DFT results

compound & symmetry & functional & elastic Debye temperature [K] \\
\hline
TiRu₃P₂ & #26 & GGA-PBEsol & 472.8 \\
Pb₄ZnSnHg₂Te₈ & #12 & PET-MAD-S 1.6 (machine-learned potential) & 144.4 \\